We ran DFT (PBEsol) on InBN$_2$ (P$\bar{4}$m2) (+3% axial strain along [001] at fixed cross-section) and found that its calculated smallest direct gap is 0.532 eV.
We ran GW (G₀W₀@PBEsol) on Mg2SeTe (P3m1) (-1.5% biaxial strain in the (0001) plane, other dimensions held) and found that its calculated smallest direct gap is 3.062 eV.
We ran HSE06 hybrid DFT on Ca4PbTe5 (I4/mmm) (at 1 GPa) and found that its calculated smallest direct gap is 1.693 eV.
When AgRb$_2$GaF$_6$ (P$\bar{3}$m1) is calculated with DFT (PBEsol), the calculated smallest direct gap is 2.957 eV.